Computed values

trigonal cesium strontium indium bromide CsSrInBr6 (P312)
functional: vdW-DF3-opt2
remark: doubtful
mh* (harmonic average over directions): 5.418 mₑ

Na2YBiTe2Se2 (P2/m)
functional: LDA
mh* (harmonic average over directions): 0.596 mₑ